Computed values

r2SCAN ΔSCF on r2SCAN+rVV10 geometries predicts that an O atom (bonded to H and O) of intact adsorbed H2O2 on bare Ir(111) surface (surface coverage 0.98 nm⁻²) (remark: not checked against measurements; at best metastable, as a reacted form is lower) has an O 1s core-level shift relative to O bonded to H and O in gas-phase H₂O₂ (adsorbate-free surface's work function added) of -3.61 eV, an initial-state part of the O 1s shift (relative to O bonded to H and O in gaseous H2O2, after adding the adsorbate-free surface's work function) of 1.08 eV and a final-state (screening) part of the O 1s shift (relative to O bonded to H and O in gaseous H2O2, after adding the adsorbate-free surface's work function) of -4.69 eV. rev-vdW-DF2 predicts that an isolated Au atom on a single WS₂ layer (adsorption only, no surface reaction) (remark: the same calculation in r2SCAN+rVV10 missed its lab check) has an adsorption energy relative to the isolated gas-phase atom (positive = exothermic) of 0.83 eV. LAK + a Boltzmann-Landauer line model predicts that a polycrystalline CsCl-type RuAl interconnect line with a 2 nm nonconducting liner (trench depth = 2 × width, 295 K, diffuse wall scattering, grains as long as the line is wide) (remark: not checked against measurements; some of the line model's inputs missed their lab checks; the grain boundaries' resistance may not be converged; a grain boundary is taken without spin, though a magnetic state lies lower; another form of a grain boundary would change it) has a line resistance (10 nm trench width) of 3800 Ω/μm, a line resistance (15 nm trench width) of 845 Ω/μm, a line resistance (20 nm trench width) of 335 Ω/μm and a line resistance (50 nm trench width) of 27.2 Ω/μm. r2SCAN-D4//ωB97X-D3(BJ) predicts that the gas-phase dissociative ionization e⁻ + SiMe3(iBu) → SiMe3 + iBu⁺ (rearranged) + 2 e⁻ (remark: not checked against measurements) has a reaction threshold energy from thermochemistry at 0 K of 9.90 eV. rev-vdW-DF2 predicts that atomic N adsorbed on Si-terminated hexagonal MoSi2(10-11) has a q_ads (Bader) of -1.91 e, a work function change upon adsorption at one adsorbate per 1.07 nm² of 0.07 eV and a highest adsorbate normal-mode frequency (harmonic approximation) of 649 cm-1. ωB97M-V//ωB97X-D3(BJ) gives gaseous CoH2F (name: fluorodihydridocobalt) (remark: a ground state's spin is unsure; a species has a lower, rearranged form; spin-contaminated) an energy change on relaxation and rearrangement of the cation after vertical ionization of -3.04 eV. rev-vdW-DF2 on r2SCAN+rVV10 geometries gives the reaction Al-N + H2O → Al-OH + H-N of one molecule with one Al-N bond in amorphous Al3O3N (at one 1.78 Å bond picked as typical, with the attacked Al bonded to 2 O and 2 N, and the leaving N to 4 Al at angles of 94°, 110° and 116° to the bond) (remark: not checked against measurements; a learned potential made the glass; other bonds change too; the search is unsure in glasses with a metal) a ΔE(free molecule + empty glass → pre-reaction complex) of 0.49 eV. harmonic transition-state theory on r2SCAN+rVV10//rev-vdW-DF2 predicts that the surface step H₂* + F* → HF* + H* over N/Ti-terminated TiN(100) (remark: the same calculation in rev-vdW-DF2 missed its lab check on barriers; freeing the products takes more than this barrier; DFT didn't follow the whole path; a reactant or product has no intact minimum) has a log10(k_f/s⁻¹) at 200 °C, per site at unit coverages of -3.7, a log10(k_f/s⁻¹) at 300 °C, per site at unit coverages of -1.0 and a log10(k_f/s⁻¹) at 400 °C, per site at unit coverages of 0.9. LAK on r2SCAN geometries predicts that a Ga atom (neighbours O at 1.84, 1.85 and 1.88 Å; nearest metal Zn at 2.83 Å; 1.7 Å from the defect) with the most spin in its sphere at an O vacancy holding one H (charge 0; as H on metal; the missing O was bonded to 1 Ga and 3 Zn; nearest metals Ga at 1.7 Å, Zn at 2.0 Å, Zn at 2.0 Å, Zn at 2.2 Å and Zn at 3.1 Å) in non-crystalline Ga-Zn oxide of metal composition Ga:Zn = 1:5 (remark: a learned potential made the glass; this form is never the stable one in HSE06) has a spin-up minus spin-down s-electron count in the atomic PAW sphere of 0.083 electrons, an α minus β p-electron population in the atom's PAW sphere of 0.099 electrons and a spin-up minus spin-down d occupation in the atom's PAW sphere of 0.011 electrons. r2SCAN with HSE06 band edges + a hydrogenic model with r2SCAN's band mass gives a hydrogen-for-oxygen substitution in corundum-type Ga₂O₃ (remark: the host's gap may be too narrow; this method missed its lab check) a trap level E_t − E_v (1+/0) of 4.62 eV and a trap depth E_c − E_t (1+/0) of 0.02 eV. Measurements on Ga2O3 (β, C2/m) find a defect level below the conduction band of 20 meV (for H, donor). DD-PBE0 gives a N₂ molecule at an interstitial site in amorphous InGaZnO with an In:Ga:Zn ratio of 4:1:1 (E_F = E_CBM, with respect to N₂(g), site bordering a void, geometry at charge 0: N₂ molecule, both N atoms without metal bonds) (remark: a learned potential made the glass; not checked against measurements; without dispersion; one site in one model) a formation energy of the defect in the 0 charge state of 1.44 eV. transition-state theory with Eckart tunneling on r2SCAN-D4//ωB97X-D3(BJ) predicts that the gas-phase silylation WH2Cp2 + Si2H6 → WH(SiH3)Cp2 + SiH4 (remark: not checked against measurements; a lower saddle may exist) has a log10(k_∞/cm³ molecule⁻¹ s⁻¹) at 100 °C of -38.4, a log10(k_∞/cm³ molecule⁻¹ s⁻¹) at 200 °C of -33.3, a log10(k_∞/cm³ molecule⁻¹ s⁻¹) at 300 °C of -30.0 and a log10(k_∞/cm³ molecule⁻¹ s⁻¹) at 400 °C of -27.6. HSE gives OH_N defect in free-standing single-layer h-BN (remark: one charge is never the lowest in HSE06 (negative U); the conduction band edge is a weakly bound state; such values missed their lab check) a trap depth E_c − E_t (2+/1+) of 5.61 eV and a trap depth E_c − E_t (1+/0) of 5.96 eV. optB88-vdW//rev-vdW-DF2 predicts that atomic F adsorbed on Rh(211) (remark: the same calculation in rev-vdW-DF2 missed its lab check on binding energies) has an adsorption Gibbs free energy ΔG_ads(T, p) at T = 200 °C and p = 10 Pa, harmonic approximation of -3.28 eV, an adsorption Gibbs free energy ΔG_ads(T, p) at T = 300 °C and p = 10 Pa, harmonic approximation of -3.07 eV and an adsorption Gibbs free energy ΔG_ads(T, p) at T = 400 °C and p = 10 Pa, harmonic approximation of -2.87 eV. r2SCAN + T-matrix and Boltzmann transport predicts that magnesium in an interstitial position in α-Al₂O₃ (+2 charge state, 1 × 10²⁰ defects per cm³, excluding phonon scattering by free carriers) (remark: this method missed its lab check on dopants that give free carriers; the defect's scattering is probably a little low) has an average inverse relaxation time for phonon-defect scattering at 2 THz (force-constant change ΔK only) of 0.64 ns⁻¹, an average inverse relaxation time for phonon-defect scattering at 3 THz (force-constant change ΔK only) of 3.3 ns⁻¹, an average inverse relaxation time for phonon-defect scattering at 4 THz (force-constant change ΔK only) of 11 ns⁻¹, an average inverse relaxation time for phonon-defect scattering at 6 THz (force-constant change ΔK only) of 93 ns⁻¹, an average inverse relaxation time for phonon-defect scattering at 8 THz (force-constant change ΔK only) of 170 ns⁻¹ and an average inverse relaxation time for phonon-defect scattering at 12 THz (force-constant change ΔK only) of 190 ns⁻¹. RPBE predicts that a 2-atom Ir cluster on Cu(100) (unreacted with the surface) (remark: the same calculation in r2SCAN+rVV10 missed its lab check) has an energy of the heaped or upright form less the flat-lying form of 1.89 eV. GGA-PBEsol gives the band of the O-H stretch of weakly hydrogen-bonded OH bonded to Hf and Si (one mode per cell) at the reacting site after the step O-HfCl3* + N2H4 → O-HfCl2(NHNH2)* + HCl (earlier: HfCl4 binds at O-H and loses Cl as HCl) on (101)-oriented alpha-cristobalite SiO₂ with 4.9 Q3 Si-OH surface sites per nm² (1.6 nm² per periodic cell) (remark: not checked against measurements; the product may have lower forms; rough, from few k-points) an I_IR per cell (in-plane, x + y) of 400 km/mol. r2SCAN-D4//ωB97X-D3(BJ) gives the gas-phase dissociation MoCp(CO)2(NO) → MoCp(CO)(NO) + CO (remark: not checked against measurements) a bond dissociation energy at 0 K of 2.43 eV. r2SCAN with semicore states predicts that an O atom (bonded to 1 Ga and 2 Zn at 1.79 to 1.95 Å) in amorphous mixed oxide of indium, gallium and zinc in the atomic proportions 1:3:6 (melt-quench model no. 1, without defects) (remark: such values missed their lab check; a learned potential made the glass) has a ¹⁷O quadrupole coupling C_Q (eQV_zz/h) of 5.35 MHz. r²SCAN predicts that Al at the Σ17 (530)[001] STGB in bcc Mo (one impurity atom per 0.87 nm²) (remark: not checked against measurements) has a surface binding energy of the solute relative to a substitutional site in bulk Mo, negative for binding, at the most stable site on either fracture surface of -1.21 eV. RPBE//r2SCAN+rVV10 predicts that the etch step XeF2(g) → F (on 1 Re) + XeF (on 3 Re) (XeF2 breaking its Xe-F bond) on bare Re(0001) (1.05 nm² cell) (remark: not checked against measurements) has an energy of reaction, separated reactants to product of -1.84 eV. rev-vdW-DF2 predicts that gaseous FeRu2(CO)12 (from the crystal with space group Aea2, 4 formula units per primitive cell) has a dipole moment of 1.69 D, an average length of the Fe–C bonds of 1.786 Å, an average length of the Ru–C bonds of 1.932 Å, an average length of the Fe–Ru bonds of 2.770 Å and a mean Ru-Ru bond length of 2.835 Å. RPBE//rev-vdW-DF2 gives MoCl3 adsorbed on Mo/N-terminated β-Mo2N(001) (remark: the same calculation in rev-vdW-DF2 missed its lab check on binding energies; some starts fell apart, so it may be short-lived) an adsorption Gibbs free energy ΔG_ads(T, p) at T = 200 °C and p = 10 Pa, harmonic approximation of -1.93 eV, an adsorption Gibbs free energy ΔG_ads(T, p) at T = 300 °C and p = 10 Pa, harmonic approximation of -1.64 eV and an adsorption Gibbs free energy ΔG_ads(T, p) at T = 400 °C and p = 10 Pa, harmonic approximation of -1.35 eV. PBEsol ΔSCF on r2SCAN+rVV10 geometries gives a surface O atom (bonded to 2 Zr, and to Mo of the adsorbate; 0.9 Å below the adsorbate-free surface's top heavy atom) beside the adsorbed product of the step O-H* + MoO2Cl2 → O-MoO2Cl* + HCl on hydroxylated monoclinic ZrO2(001), with 7.5 bridging OH per nm² (coverage 0.93 per nm²) (remark: its lab check passed, but had no case like this; the product may have lower forms) an O 1s BE (vs. E_vac of the adsorbate-free surface, one-point calibration to experiment) of 534.67 eV and an O 1s BE shift from the substrate signal of -0.47 eV. scalar-relativistic MP2 predicts that an isolated pair of neutral Y and Pd atoms (lowest electronic state found, head-on collision, by centre-of-mass energy) (remark: not checked against measurements) has a r_min(E = 1000 eV) of 0.676 Å and a r_min(E = 3000 eV) of 0.4783 Å. GGA-PBEsol gives the 4-formula-unit SrTiO₃ perovskite supercell with 1 Zr substituted for Ti ((111)-oriented film under +2% biaxial strain, space group P1, pseudocubic axes with a ≤ b ≤ c) (remark: the same calculation in r2SCAN+rVV10 missed its lab check; for one orientation of the dopants; the cell is polar, so this may be a frozen ferroelectric's response; r2SCAN+rVV10 missed a lab check of how strain shifts anatase's soft mode; omits the quantum motion that keeps real SrTiO3 non-polar) an ω_soft (E ∥ a) of 36 cm-1, a frequency of the b-polarised soft phonon of 118 cm-1, a soft-mode frequency along the c axis of 122 cm-1, a fractional soft-mode contribution to ε_ion along a of 0.34, a proportion of the ionic dielectric response along b arising from the soft phonon of 0.12 and a ratio of the soft-mode dielectric strength to the ionic permittivity along c of 0.12. r²SCAN predicts that gold diffusion via vacancies in WSi₂ [#139] (substitutional on the W site, paired with a W vacancy, chemical potentials limited by the elemental phases or spontaneous vacancy formation, competing compounds neglected) (remark: this method missed its lab check; may not be converged with the cell's size; an upper bound; diffusion in real samples may be far faster) has an activation energy of diffusion with equilibrium vacancies, W-rich of 9.73 eV and an activation energy of diffusion with equilibrium vacancies, Si-rich of 8.80 eV. r2SCAN-D4//ωB97X-D3(BJ) predicts that gaseous SeO2 (name: selenium dioxide) (remark: this method's mean absolute error is over its lab check's limit) has a vertical ionization energy of 11.63 eV and an AEA of 1.93 eV. binary-encounter-Bethe (BEB) theory on Hartree-Fock orbitals with an ωB97M-V threshold gives gaseous MoCl4(NEtMe) (name: tetrachloro(ethylmethylamido)molybdenum) (remark: not checked against measurements; its ionization threshold is unsure; Hartree-Fock's electronic state may differ from DFT's) an electron-impact ionization rate constant (Maxwellian EEDF, T_e = 2 eV) of 5.2e-16 m³/s, an electron-impact ionization rate constant (Maxwellian EEDF, T_e = 3 eV) of 4.6e-15 m³/s, an electron-impact ionization rate constant (Maxwellian EEDF, T_e = 5 eV) of 3.2e-14 m³/s and an electron-impact ionization rate constant (Maxwellian EEDF, T_e = 10 eV) of 1.7e-13 m³/s. rev-vdW-DF2 gives the Rh₂Si(111) surface [#62] (outer planes as cut: Rh/Si/Si/Rh at depths of 0.0/0.6/0.8/0.9 Å, axes: 5.5 × 3.9 × 7.4 Å) (remark: not checked against measurements) a specific surface energy (at mid-range chemical potentials) of 2.20 J/m^2, a specific surface energy (Si-poor limit) of 2.34 J/m^2 and a specific surface energy (Si-rich limit) of 2.06 J/m^2. r2SCAN with semicore states predicts that an O atom (bonded to 3 In and 1 Ga at 1.83 to 2.38 Å) in non-crystalline In-Ga oxide of metal composition In:Ga = 3:1 (melt-quench model no. 2, without defects) (remark: such values missed their lab check; a learned potential made the glass) has a ¹⁷O quadrupole coupling C_Q (eQV_zz/h) of -2.56 MHz. a collision-limit estimate on ωB97M(2)//PBE0-D3(BJ) predicts that the gas-phase reaction NbCl4(NMe2) → NbCl4 + NMe2 (remark: not checked against measurements) has a log10 of an upper bound on the high-pressure rate constant in s⁻¹ at 200 °C of -8.6, a log10 of an upper bound on the high-pressure rate constant in s⁻¹ at 300 °C of -3.8 and a log10 of an upper bound on the high-pressure rate constant in s⁻¹ at 400 °C of -0.4.